| crystal | space group | system | method | DOS near E$_{F}$ (about ±0.4 eV) [states/eV per atom] |
|---|---|---|---|---|
| ZrNbCu$_{2}$Si$_{4}$ | P4mm, tetragonal | titanium replacing zirconium (TiZr), sublattice concentration 1/4 | DFT-PBEsol | 0.230 |
| ordered Sn$_{0.4}$Ge$_{0.6}$ | C2/m, monoclinic | neutral lithium in an interstitial position ($\mathrm{Li_{i}}$), 30 atoms per supercell | DFT-HSE06 | 0.189 |
| MgYAu$_{2}$ | P4/mmm, tetragonal | neutral vacant gold site (VAu), 32 atoms per supercell | DFT-HSE06 | 0.388 |
| TiNiAl$_{5}$ | R3m, rhombohedral | zirconium replacing titanium (ZrTi), sublattice concentration 1/4 | AM05 | 0.523 |